Calculated properties

LaRu3SiSb in P-6m2, -0.8% uniaxial strain along [1-100] / GGA-PBEsol / mean transverse strain 0.235 %
AuIn<sub>4</sub> in Ccce, No. 68 / r²SCAN / density of states within about 0.2 eV of the Fermi level 0.375 states/eV per atom